Calculations on SrY2S3 (space group Immm) with PET-OMat-S (machine-learned potential) yield a bulk modulus of 75 GPa. Calculations on NiS2O7 (space group P-1) with PET-OMat-S (machine-learned potential) yield a bulk modulus of 43 GPa. Calculations on ScPd (space group Cmmm) with DFT-PBEsol (remark: doubtful: it relaxed to a cell whose proportions differ from the given one's by over 8%) yield a bulk modulus of 124 GPa. With EAM (force field), we obtain for NiTa$_3$ (space group Pm-3n) (on the lattice of Ta3Pd) a bulk modulus of 116 GPa.